First-principles data

- bare a-InGaZnO4, surface O atom (bonded to Ga, and to B of the adsorbate; 0.5 Å above the adsorbate-free surface's top heavy atom) beside reacted BCl3 (split into BCl2 (on O and Zn) and Cl (on Ga)), θ = 0.86 nm⁻²: r²SCAN+rVV10 (remark: one small patch, and a learned potential made the glass; other products may be lower) d(O–Ga) 1.83 angstrom, bond length between surface O and adsorbate B 1.30 angstrom